DFT results

crystal & system & theory & remark & Ru 3d5/2 core-electron binding energy (CEBE) from EF on a scale anchored to one measured line [eV] & ruthenium 3d5/2 core-electron binding energy shift (ΔCEBE) from the same level in the substrate [eV] & Ru 3d5/2 BE shift from the substrate line (initial-state part only) [eV] & final-state contribution to the Ru 3d5/2 core-level shift relative to the substrate peak [eV] \\
\hline
pristine Ru(0001) & surface Ru atom (bonded to 9 Ru, and to O of the adsorbate; level with the adsorbate-free surface's top heavy atom) beside reacted MeCHO (split into C2H3O (on Ru) and H (on Ru)), adsorbate coverage of 0.99 per nm² & r2SCAN ΔSCF on r2SCAN+rVV10 geometries & other products may be lower & 279.84 & -0.15 & -0.10 & -0.05 \\